Compound	Symmetry	Method	Remark	Result
Ga4BAs5	I-4, #82	PBEsol	-	single-crystal elastic constant C13 54.51 GPa; single-crystal elastic constant C33 131.0 GPa; single-crystal elastic constant C44 65.61 GPa; Poisson's ratio (Hill) 0.230; Vickers hardness (empirical model) 7.894 GPa; longitudinal acoustic velocity (polycrystalline average) 5.257 km/s
HfGe2SiO8	I-4m2	PBEsol	-	single-crystal elastic constant C13 143.9 GPa; single-crystal elastic constant C33 448.7 GPa; single-crystal elastic constant C44 52.20 GPa; Poisson's ratio (Hill) 0.332; longitudinal acoustic velocity (polycrystalline average) 6.839 km/s; polycrystalline transverse sound velocity 3.429 km/s
LaSb2O4Br	P4/mmm, #123	vdW-DF-cx	-	single-crystal elastic constant C13 37.17 GPa; single-crystal elastic constant C33 95.18 GPa; single-crystal elastic constant C44 28.90 GPa; Poisson's ratio (Hill) 0.268; longitudinal acoustic velocity (polycrystalline average) 4.596 km/s; polycrystalline transverse sound velocity 2.587 km/s
FeMoAl	P-3m1	PBEsol	not the ground state	single-crystal elastic constant C13 111.8 GPa; single-crystal elastic constant C33 338.0 GPa; single-crystal elastic constant C44 53.62 GPa; largest normal-mode wavenumber at the simulation cell's Brillouin-zone center 396.1 cm⁻¹; largest atomic spin magnetic moment 1.648 μ_B; formation energy referenced to the P-3m1 phases of Fe2Al and Mo2Al 101.0 meV per atom
V2MoAu	P4/mmm, #123	PBEsol	-	single-crystal elastic constant C13 162.5 GPa; single-crystal elastic constant C33 295.1 GPa; single-crystal elastic constant C44 72.02 GPa; Poisson's ratio (Hill) 0.350; longitudinal acoustic velocity (polycrystalline average) 5.242 km/s; polycrystalline transverse sound velocity 2.520 km/s
IrGe	P63/mmc, #194	LDA	-	single-crystal elastic constant C13 162.3 GPa; single-crystal elastic constant C33 463.1 GPa; single-crystal elastic constant C44 126.6 GPa; Poisson's ratio (Hill) 0.346; longitudinal acoustic velocity (polycrystalline average) 4.798 km/s; polycrystalline transverse sound velocity 2.330 km/s
Al2SnTe	I-42d	LDA	-	single-crystal elastic constant C13 35.38 GPa; single-crystal elastic constant C33 74.39 GPa; single-crystal elastic constant C44 33.07 GPa; Poisson's ratio (Hill) 0.269; longitudinal acoustic velocity (polycrystalline average) 4.418 km/s; polycrystalline transverse sound velocity 2.484 km/s
Rh2ZnMg	P4/mmm	PBEsol	-	single-crystal elastic constant C13 121.0 GPa; single-crystal elastic constant C33 212.9 GPa; single-crystal elastic constant C44 97.88 GPa; orientationally averaged unscreened plasma frequency 6.515 eV; intraband plasma frequency ω_p (E ∥ ab) 6.789 eV; c-axis Drude plasma frequency 5.927 eV
LaNi2Mg	R-3m	PBEsol	-	single-crystal elastic constant C13 43.85 GPa; single-crystal elastic constant C33 100.2 GPa; single-crystal elastic constant C44 27.96 GPa; orientationally averaged unscreened plasma frequency 3.927 eV; intraband plasma frequency ω_p (E ∥ ab) 4.345 eV; ρ_0λ averaged over transport directions 14.12 10⁻¹⁶ Ω m²
Rb2NaLiS2	P-4m2, #115	PBEsol	-	single-crystal elastic constant C13 19.31 GPa; single-crystal elastic constant C33 38.64 GPa; single-crystal elastic constant C44 11.73 GPa; Poisson's ratio (Hill) 0.280; longitudinal acoustic velocity (polycrystalline average) 3.912 km/s; polycrystalline transverse sound velocity 2.163 km/s
Ga4Al2P5Sb	P3m1, #156	HSE06	-	single-crystal elastic constant C13 35.20 GPa; single-crystal elastic constant C33 181.4 GPa; single-crystal elastic constant C44 39.11 GPa; Poisson's ratio (Hill) 0.246; Vickers hardness (empirical model) 7.370 GPa; longitudinal acoustic velocity (polycrystalline average) 6.117 km/s
LaCo5Al2	I4/mmm, #139	PBEsol	-	single-crystal elastic constant C13 121.4 GPa; single-crystal elastic constant C33 206.5 GPa; single-crystal elastic constant C44 66.11 GPa; largest atomic spin magnetic moment 1.139 μ_B; Poisson's ratio (Hill) 0.310; longitudinal acoustic velocity (polycrystalline average) 5.367 km/s
BaSrSbI	R3m	optB88-vdW	-	single-crystal elastic constant C13 16.14 GPa; single-crystal elastic constant C33 33.34 GPa; single-crystal elastic constant C44 16.04 GPa; Poisson's ratio (Hill) 0.254; longitudinal acoustic velocity (polycrystalline average) 3.079 km/s; polycrystalline transverse sound velocity 1.768 km/s
ScInN2	R-3m, #166	PBEsol	-	single-crystal elastic constant C13 102.0 GPa; single-crystal elastic constant C33 359.6 GPa; single-crystal elastic constant C44 85.10 GPa; Poisson's ratio (Hill) 0.264; longitudinal acoustic velocity (polycrystalline average) 7.213 km/s; polycrystalline transverse sound velocity 4.084 km/s
CaLa2ZrO6	R3, #146	PBEsol	-	single-crystal elastic constant C13 64.48 GPa; single-crystal elastic constant C33 124.1 GPa; single-crystal elastic constant C44 53.83 GPa; Poisson's ratio (Hill) 0.288; longitudinal acoustic velocity (polycrystalline average) 5.716 km/s; polycrystalline transverse sound velocity 3.116 km/s
Ga4SiGe3O14	R-3m	PBEsol	-	single-crystal elastic constant C13 196.7 GPa; single-crystal elastic constant C33 411.6 GPa; single-crystal elastic constant C44 104.6 GPa; Poisson's ratio (Hill) 0.397; longitudinal acoustic velocity (polycrystalline average) 6.855 km/s; polycrystalline transverse sound velocity 2.831 km/s